DFT-r2SCAN run on monoclinic HfO₂, C-on-O substitution paired with a C-on-O substitution, charge -2, on the O site with 4 Hf at 2.14 to 2.25 Å and the O site with 3 Hf at 2.04 to 2.14 Å, atom: Hf with 5 O at 2.03 to 2.48 Å and 2 C at 2.11 to 2.17 Å, 2.1 Å from the defect finished: ground-state q_Bader(Hf) = 2.37 e, change in Hf Bader charge relative to the perfect crystal = -0.28 e